Calculated properties

At the r2SCAN meta-GGA level, AlN:Hf with compensating cation vacancies, layered hexagonal with the layers fixed flat, cation-site fractions 6.25% Hf and 2.08% vacant (in-plane cell vectors of the wurtzite phase's (0001) plane scaled by +3% biaxial strain, one special quasi-random Al₄₄Hf₃N₄₈ cell) (remark: not checked against measurements) shows an energy relative to the wurtzite film of 171.6 meV per formula unit.
According to GGA-PBEsol, AlN:Si with compensating cation vacancies, layered hexagonal with the layers fixed flat, cation-site fractions 6.25% Si and 2.08% vacant (in-plane cell vectors of the wurtzite phase's (0001) plane scaled by -2% biaxial strain, one special quasi-random Al₄₄Si₃N₄₈ cell) (remark: not checked against measurements) has an energy relative to the wurtzite film of 518.9 meV per formula unit.